Computed values

tetragonal Rh<sub>2</sub>IrGa<sub>3</sub> (P4/mmm, #123) by r2SCAN -> Drude plasma frequency 4.67 eV, √⟨v_F²⟩ 6.32 ×10⁵ m/s, resistivity–mean free path product (ρλ) 17.1 ×10⁻¹⁶ Ω m², minimum plasma frequency 4.49 eV, plasma frequency along the direction where it is highest 4.76 eV, ρ<sub>0λ</sub> along the best axis 16.2 ×10⁻¹⁶ Ω m²
tetragonal gold monoiodide (AuI) (P4<sub>2</sub>/ncm, #138) by r²SCAN+rVV10 -> first-neighbor distance r(Au–I) 2.63 angstrom
triclinic Au<sub>3</sub>BiSb (P-1, #2) by r2SCAN -> V<sub>zz</sub> at the Bi nucleus 27.1 ×10²¹ V/m², quadrupole asymmetry parameter for bismuth 0.30, Bi quadrupolar coupling constant C<sub>Q</sub> (absolute value) 277 MHz, highest NQR transition frequency for Bi 45.8 MHz
β-lithium iodate by r²SCAN + SOC -> spin-splitting energy ΔE (VB) 0.00 meV, valence-band spin-splitting coefficient α 0.00 eV Å, conduction-electron spin splitting 0.00 meV, conduction-band spin-splitting constant α 0.00 eV Å